Calculated properties

- transition state 2 of the Si(OSiH3)F2-OSiH3 + OH⁻ reaction in aqueous solution (Si–O scission, cluster model of SiO2), 1 further explicit water, etchant at 1 mol/L, associative path; at this point: Si-O breaks and H transfer: B3LYP-D4/C-PCM Si-O distance (bond to the leaving group) 2.593 Å, magnitude of the imaginary frequency 126 cm-1
- wurtzite gallium mononitride (P63mc, hexagonal), F substituting for N adjacent to Mn substituting for Ga, net charge +1, electron spin 5/2, roughly Cs local symmetry: r²SCAN on HSE06 geometries net spin on all the F atoms 0.07 electrons, net spin on all the Ga atoms 0.11 electrons, net spin on all the Mn atoms 4.51 electrons, net spin on all the N atoms 0.32 electrons
- gaseous Al(CH2SiMe3)Cl2, name: dichloro(trimethylsilylmethyl)aluminium: G0W0@ωB97X-D3(BJ)//ωB97X-D3(BJ) (remark: not checked against measurements) binding energy of occupied level 14 (counted from the highest, with levels of like energy grouped) 21.7 eV, binding energy of occupied level 15 (counted from the highest, with levels of like energy grouped) 22.3 eV, binding energy of occupied level 16 (counted from the highest, with levels of like energy grouped) 23.4 eV, binding energy of occupied level 17 (counted from the highest, with levels of like energy grouped) 24.8 eV
- the aqueous conversion of [Zr(C2H3O3)(OH)(H2O)5]²⁺ (dodecahedral, singlet, ligand bound by 1 alcohol OH and 1 carboxyl O, protonated at coordinated alcohol O) to [Zr(C2H2O3)(H2O)6]²⁺ (dodecahedral, singlet, ligand bound by 1 alcohol O and 1 carboxyl O), balanced by liquid water; ligand, in any protonation state: glycolate: LC-ωPBE-D3(BJ)/SMD//B3LYP-D4 with no outer waters (remark: not checked against measurements) standard Gibbs energy change at 25 °C -5.8 kJ/mol
- Al3Ti (titanium trialuminide) (I4/mmm, tetragonal), free-standing 1.37 nm thick (112) film, D0₂₂ (tI8) phase, 6-atomic-layer film, temperature 300 K, current flowing along [1-10]: r²SCAN (remark: not checked against measurements; magnetic here, unlike the bulk, perhaps spuriously; functionals differ widely on its moments) ballistic conductance per width 5.07 G₀/nm, ballistic conductance per cross-sectional area 0.286 ×10¹⁵ S/m², ratio to the bulk's ballistic conductance per area 0.580, ratio to the bulk's conductivity (at the same constant relaxation time) 0.273, share of the ballistic conductance in the majority spin channel 43 %
- HI adsorbed on a (110) molybdenum surface already carrying 2.3 ethylcyclopentadienyl ligands per square nanometer, in-plane cell area 1.75 nm²: r²SCAN+rVV10//rev-vdW-DF2 (remark: the same calculation in rev-vdW-DF2 missed its lab check on clean surfaces; an adsorbed state may be short-lived; only a state on top of the layer, and a chemisorbed one may have been missed) adsorption energy (negative if bound) -0.32 eV
- 3R-moly disulfide (R3m, rhombohedral), Rh substituting for Mo: HSE highest stable charge 1 e
- amorphous indium-gallium oxide (1:5 In:Ga), O atom (bonded to 1 In and 2 Ga; 3.77 Å from the defect) at interstitial H (charge -1; as H on metal; nearest metals Ga at 1.5 Å, Ga at 3.0 Å, Ga at 3.0 Å, Ga at 3.2 Å and Ga at 3.3 Å): r²SCAN (remark: not checked against measurements; a learned potential made the glass; usually not the lowest form at this charge; without the cell's charged background, about 0.2 eV higher per unit of positive charge; with the core hole its sign may differ) initial-state O 1s binding-energy shift (relative to its element's mean in the defect-free film) 0.04 eV, initial-state O 1s binding-energy shift (relative to the same atom without the defect) -0.14 eV